{"formula": "orthorhombic Ti2Pb3SrO8", "sg": "Amm2", "xc": "DFT-r2SCAN", "volume per atom [Å^3/atom]": 14.0}